First-principles data

A vacancy–N defect pair (V_La–N_O) in hexagonal La2O3 in P-3m1 (charge +1, spin 1/2, on the O site with 4 La at a mean 2.39 Å, about C1 symmetry, nucleus: La with 7 O at 2.36 to 2.67 Å, 3.93 Å from the atom with the most spin) was studied in r²SCAN on HSE06 geometries (remark: the isotropic part lacks core polarization), where its A_iso(¹³⁹La) equals 8.01 MHz and its b(¹³⁹La) (A∥ = a_iso + 2b) equals 1.83 MHz.